Simulation summary

monoclinic (P21/c) Hf0.5Zr0.5O2 with Ga on 6.25% of the cation sites and compensating vacancies on 1.56% of the O sites (clamped to the polar phase's (111) plane at +2% biaxial strain, in its own lowest orientation, one quasi-random Hf15Zr15Ga2O63 cell) was studied in r²SCAN+rVV10, where its Z*(Ga), mean equals 3.49 e, its Z*(Hf), mean equals 5.16 e, its Z*(Zr), mean equals 5.25 e and its Z*(O), mean equals -2.59 e.
Within r²SCAN+rVV10, GaN (wurtzite), Li content 4.17% and P content 4.17% of cation sites (relaxed lattice parameters and positions (zero stress), one Ga44Li2P2N48 SQS, no configurational averaging) is found to have a mean basal-plane Born effective charge of Ga (⊥ c) of 2.65 e, a Z*_33(Ga), mean, with axis 3 along c of 2.78 e, a mean basal-plane Born effective charge of Li (⊥ c) of 0.94 e, a Z*_33(Li), mean, with axis 3 along c of 1.02 e, a mean basal-plane Born effective charge of P (⊥ c) of 3.52 e and a Z*_33(P), mean, with axis 3 along c of 3.52 e.